According to HSE06 hybrid DFT, the (11-20) surface of SrRuOsO6 (P312) (5.3 Å film) has a calculated lowest direct bandgap of 1.647 eV and a highest spin moment of any atom of 0.426 μB.
According to HISS, a monoclinic sodium hexafluoroscandate(001) slab (d_slab = 12.2 Å) has a CBM depth below vacuum of 0.74 eV.
At the HSE12 level, a LaCoNiP2(100) slab (I-4m2, no. 119) (d_slab = 7.6 Å) (remark: doubtful) shows a vacuum work function of 4.01 eV.
According to DFT (PBEsol), Nb2Fe (I4/mcm, no. 140) has a single-crystal elastic constant C33 of 308.2 GPa, a single-crystal elastic constant C44 of 54.12 GPa, an isotropic Poisson ratio (VRH) of 0.377, a longitudinal acoustic velocity (polycrystalline average) of 5.721 km/s, a polycrystalline shear wave velocity of 2.539 km/s and a θ_D^el of 344.4 K.
At the DFT (PBEsol) level, a neutral La vacancy (14-fold site) in La5Ag2In (I4/mcm) (32-atom cell) shows a density of states N(E) averaged over approximately E_F ± 0.4 eV of 1.304 states/eV per atom.
At the HISS level, the (10-10) surface of Sc3RuAl3Sn2 (P-62m) (18.0 Å film) shows a vacuum work function of 3.53 eV.
According to DFT (PBEsol), a Hf6AlAs2(10-10) slab (P-62m, no. 189) (d_slab = 12.5 Å) has a surface energy γ of 1.93 J m⁻².
At the PET-OMAD-S (machine-learned potential) level, a Ga_Al center in Ag2Zn3Al2 (C2/m, no. 12) (substituted fraction x = 1/8) shows a substitutional energy of 0.06 eV.